{"formula": "Hf2Te", "sg": "Pnma", "xc": "DFT-r2SCAN", "shear modulus G [GPa]": 54, "E [GPa]": 141}
{"formula": "HgGe5Si2SbAs(0001) surface", "sg": "P3m1", "xc": "DFT-r2SCAN", "specific surface energy [J/m^2]": 0.04}
{"formula": "ScNb4MoB12", "sg": "P6/mmm", "xc": "DFT-r2SCAN", "total magnetic moment per atom [μ_B/atom]": 0.00}
{"formula": "NiAu2GeO4", "sg": "P2/m", "xc": "r2SCAN+U", "ΔEf [eV per atom]": -1.08}